Calculated properties

## As4Ca2Pd3Zn in P-4m2, no. 115
DFT (r2SCAN) results
density of states at the Fermi level: 0.38 per eV per atom

## SSc4Se2Zn in P2/m, no. 10
DFT (r2SCAN) results
density of states at the Fermi level: 0.36 per eV per atom

## In2MgSc in P4/mmm, no. 123
DFT (r2SCAN) results
ħω_p (intraband, unscreened): 4.99 eV
lowest plasmon energy: 12.48 eV
−ε_1/ε_2 at 633 nm: 0.13
solar-weighted absorptance of an optically thick sample: 40 %
visible light transmittance of a 10 nm film: 17 %
width of the hyperbolic frequency range: 0.00 eV

## Ba2Sb6Sn3 in Pnma, no. 62
r2SCAN+rVV10 shifted to the HSE06 gap results
long-wavelength limit of the optical refractive index n_∞: 4.79
optical permittivity ε_opt: 22.9
589 nm refractive index: 4.76
optical birefringence (λ → ∞): 0.939
Δn at 589 nm: 0.309
direct optical absorption onset E_onset at 1 μm⁻¹: 0.41 eV

## KI in Fm-3m
r2SCAN+rVV10 results
C11: 36.0 GPa
C12: 3.0 GPa
C44: 3.8 GPa
experimental value: C11 = 27.4 GPa (cubic, single crystal, 298 K), C12 = 4.3 GPa (rocksalt), C44 = 3.64 GPa (cubic, single crystal, 300 K)

## PdPtTe3 in R-3, no. 148
r2SCAN+rVV10 results
enthalpy of formation: -0.31 eV atom⁻¹

## ThCr2Si2-type Pd2Sb2Sr
DFT (r2SCAN) results
lightness (L*): 72
colour parameter a*: 3
b*: -1
C* (CIELAB color): 3

## Ag2LaMg2 in I4/mmm, no. 139
DFT (r2SCAN) results
shear modulus of elasticity: 13.5 GPa
modulus of elasticity: 37.5 GPa
Poisson's ratio σ: 0.39
D_calc: 5.60 g/cm³
bulk modulus −V(∂P/∂V): 55.5 GPa
Ranganathan–Ostoja-Starzewski anisotropy index: 2.9

## K2IrCuH6 in P-3m1, 193Ir Mössbauer spectrum
DFT (r2SCAN) results
Ir isomer shift relative to Ir metal: 0.23 mm/s

## Pt3Y5 in P6_3/mcm, no. 193
DFT (r2SCAN) results
lightness (L*): 80
colour parameter a*: -1
b*: 7
C* (CIELAB color): 7

## MgPPd in P-62m, no. 189
DFT (r2SCAN) results
average QTAIM atomic volume of Mg: 5.7 Å³
average QTAIM atomic volume of Pd: 19.0 Å³
average QTAIM atomic volume of P: 22.0 Å³

## Ca2MgO3 in Immm, no. 71
DFT (r2SCAN) results
avg. Bader charge (Ca): 1.51 e
avg. Bader charge (Mg): 1.74 e
avg. Bader charge (O): -1.59 e

## Ca8NiAg2 in C2/m
DFT (r2SCAN) results
avg. Bader charge (Ca): 0.97 e
avg. Bader charge (Ni): -2.61 e
avg. Bader charge (Ag): -2.42 e

## Ag4As3Ba2Sb in P-4m2, no. 115
hybrid DFT (HSE06) results
calculated band gap in the presence of spin-orbit coupling: 0.00 eV

## Mn2Na2O6Zn in C2/m, no. 12
r2SCAN+U results
Zn 3d electron count per atom (filled states): 9.9
band center ε_3d − E_VBM of occupied Zn states: -4.28 eV
Mn 3d electron count per atom (filled states): 4.8
band center ε_3d − E_VBM of occupied Mn states: -3.91 eV
O 2p electron count per atom (filled states): 5.1
band center ε_2p − E_VBM of occupied O states: -2.76 eV

## Ag3Ni4O12Sr in Im-3, no. 204
r2SCAN+U results
frequency of the uppermost Ni NQR line: 2.48 MHz
principal EFG component V_zz at the O site: -15.4 ×10²¹ V/m²
η_Q(O): 0.17
unsigned quadrupole coupling constant (QCC) of O: 9.56 MHz
frequency of the uppermost O NQR line: 2.85 MHz